First-principles data

Si8TaTi3 [Cm, no. 8], neutral silicon-site vacancy (VSi) (site 1 of 6), 24-atom cell, μ_i = μ_i(pure element) / PBEsol / defect formation energy 0.57 eV
Ge2HfO8Zr [C2, no. 5], neutral germanium-site vacancy (VGe) (site 2 of 2), 24-atom cell, μ_i = μ_i(pure element) / SevenNet-0 (machine-learned potential) / defect formation energy 10.89 eV
As2GaIn2Sb [P3m1, no. 156], neutral antisite antimony on the arsenic sublattice (SbAs) (site 2 of 4), 36-atom cell, μ_i = μ_i(pure element) / LDA (remark: doubtful: it includes the strain energy of another functional's geometry) / defect formation energy 0.22 eV
Fe6NiPt [Fm-3m, no. 225], neutral antisite iron on the nickel sublattice (FeNi), 32-atom cell, μ_i = μ_i(pure element) / PET-OMat-S (machine-learned potential) / defect formation energy 0.50 eV
TiCrC2 [R-3m], neutral Cr vacancy, 28-atom cell, from the pure elements / r2SCAN / defect formation energy 4.50 eV
Ti3WC2 [Ima2], neutral C vacancy (next to 4 Ti and 2 W), 24-atom cell, from the pure elements / PET-OMat-S (machine-learned potential) / defect formation energy 2.49 eV
C2MoNb [P-3m1, no. 164], neutral interstitial carbon (C_i), 36-atom cell, μ_i = μ_i(pure element) / r2SCAN / defect formation energy 1.82 eV
BaMg2Zn2Si3 [P-4m2], neutral Si-on-Mg antisite, 32-atom cell, from the pure elements / r2SCAN (remark: doubtful: it includes the strain energy of another functional's geometry) / defect formation energy 1.01 eV
Zr2N [P42/mnm], neutral Zr vacancy, 24-atom cell, Zr-rich / TPSS (remark: doubtful: it includes the strain energy of another functional's geometry) / defect formation energy 4.15 eV
GeSi9 [Cm, no. 8], neutral interstitial silicon (Si_i), supercell of 30 atoms, under germanium-rich conditions / PBE (remark: doubtful) / defect formation energy 3.58 eV
hexagonal Si3Ti5, neutral silicon-site vacancy (VSi), supercell of 32 atoms, under silicon-rich conditions / r2SCAN / defect formation energy 4.09 eV
MoTe4W [P21/m, no. 11], neutral molybdenum-site vacancy (VMo), 24-atom cell, μ_i = μ_i(pure element) / PBE+D3(BJ) / defect formation energy 2.20 eV
B2Mn [P6/mmm, no. 191], neutral interstitial oxygen atom (O_i), supercell of 24 atoms, under manganese-rich conditions / PBE (remark: doubtful: it includes the strain energy of another functional's geometry) / defect formation energy 4.41 eV
Si2CGe [R3m], neutral Ge-on-C antisite, 28-atom cell, from the pure elements / MACE-MPA-0 (machine-learned potential) / defect formation energy 0.22 eV
As4Sc3Th [Pm-3m, no. 221], neutral thorium-site vacancy (VTh), 32-atom cell, μ_i = μ_i(pure element) / MACE-MPA-0 (machine-learned potential) / defect formation energy 3.55 eV
Al4AuCu [I422, no. 97], neutral antisite copper on the gold sublattice (CuAu), 24-atom cell, μ_i = μ_i(pure element) / PBE (remark: doubtful: it includes the strain energy of another functional's geometry) / defect formation energy 0.12 eV
CoNi3Si8 [Pmmm], neutral Si vacancy (next to 4 Ni), 24-atom cell, from the pure elements / PBEsol / defect formation energy 1.59 eV
InPbPt5 [P4/mmm, no. 123], neutral antisite indium on the platinum sublattice (InPt) (12-fold site), 28-atom cell, μ_i = μ_i(pure element) / r2SCAN (remark: doubtful: it includes the strain energy of another functional's geometry) / defect formation energy -0.48 eV
HgMgS5Zn3 [Cm, no. 8], neutral zinc-site vacancy (VZn) (site 2 of 3), 30-atom cell, μ_i = μ_i(pure element) / MACE-MPA-0 (machine-learned potential) / defect formation energy 3.83 eV
GaInN2 [P3m1, no. 156], neutral indium-site vacancy (VIn), 36-atom cell, μ_i = μ_i(pure element) / PBEsol / defect formation energy 6.22 eV
diamond cubic Si [Fd-3m], neutral O interstitial, 32-atom cell, from the pure elements / PBEsol (remark: doubtful: it includes the strain energy of another functional's geometry) / defect formation energy -2.71 eV
MoSi6Ti2 [C222, no. 21], neutral interstitial oxygen atom (O_i), 36-atom cell, μ_i = μ_i(pure element) / r2SCAN / defect formation energy -0.42 eV
H4HfZr [Imma, no. 74], neutral hydrogen-site vacancy (VH) (next to 6 H, 3 Hf and 1 Zr), 24-atom cell, μ_i = μ_i(pure element) / PBEsol / defect formation energy 0.92 eV
NbS2Se2W, neutral selenium-site vacancy (VSe) (next to 2 Nb and 1 W) in a sheet, 36-atom cell, μ_i = μ_i(pure element) / MACE-MPA-0 (machine-learned potential) / defect formation energy 2.20 eV
AlAs5GaIn3 [Cm, no. 8], neutral arsenic-site vacancy (VAs) (next to 1 Al and 3 In), 30-atom cell, μ_i = μ_i(pure element) / PBEsol (remark: doubtful) / defect formation energy 2.20 eV
WMoS2Se2 [P3m1], neutral S-on-Se antisite (site 3 of 4), 36-atom cell, from the pure elements / r2SCAN+D3(BJ) / defect formation energy -0.62 eV
WPtPd [Imm2], neutral Pd-on-W antisite, under -1.2% of biaxial strain in the (001) plane (on the ordered crystal's own axes), 27-atom cell, from the pure elements / r2SCAN / defect formation energy 0.54 eV
BeS3Zn2 [P3m1, no. 156], neutral zinc-site vacancy (VZn) (site 1 of 2), 24-atom cell, μ_i = μ_i(pure element) / LAK (remark: doubtful: it includes the strain energy of another functional's geometry) / defect formation energy 4.53 eV
BiO2TeY [I4mm, no. 107], neutral bismuth-site vacancy (VBi), 25-atom cell, μ_i = μ_i(pure element) / LDA / defect formation energy 3.36 eV
Ge7C [P3m1], neutral C-on-Ge antisite (site 3 of 7), 32-atom cell, C-rich / TPSS (remark: doubtful: it includes the strain energy of another functional's geometry) / defect formation energy 1.85 eV
HfO8Zr3 [Pmm2, no. 25], neutral zirconium-site vacancy (VZr) (site 1 of 2), 24-atom cell, μ_i = μ_i(pure element) / PBE / defect formation energy 15.87 eV
AsIn4P2Sb [R3m, no. 160], neutral phosphorus-site vacancy (VP) (site 2 of 2), 32-atom cell, μ_i = μ_i(pure element) / PET-OMat-S (machine-learned potential) / defect formation energy 1.74 eV